Calculated properties

Task: estimate the r2SCAN+rVV10 result for CsCuHfTeSe2 [P21/m].
Answer: volume 28.2 Å³/atom

Task: estimate the r2SCAN result for Ba8RhPd5 [I-4].
Answer: bulk modulus 28 GPa